First-principles data

trigonal Ba3P2O2Te6 (P-3m1) was studied in DFT-r2SCAN, where its volume per atom equals 35.1 Å^3/atom. Within DFT (LDA), cubic AuCa2As (Fm-3m) is found to have a volume per atom of 22.0 Å^3/atom. Within DFT-r2SCAN, Hf3TaN (Pm-3m) is found to have a volume per atom of 17.4 Å^3/atom. Within DFT-PBEsol, orthorhombic ordered In0.25Ga0.75P0.25Sb0.5As0.25 (Pmm2) is found to have a volume per atom of 26.2 Å^3/atom. monoclinic ordered Ca2Mg0.5Zn0.5PAs (Cm) was studied in optB88-vdW, where its volume per atom equals 23.9 Å^3/atom. Within PET-MAD-S 1.6 (machine-learned potential), Y2AlN3 (P-3m1) is found to have a volume per atom of 12.5 Å^3/atom. Within DFT-PBEsol, tetragonal Cu4KS3 (P4/mmm) is found to have a volume per atom of 16.7 Å^3/atom. tetragonal ordered MgSe0.5Te0.5 (I-42d) ((001)-plane biaxial strain: +1.2%) was studied in DFT-PBEsol, where its volume per atom equals 29.7 Å^3/atom.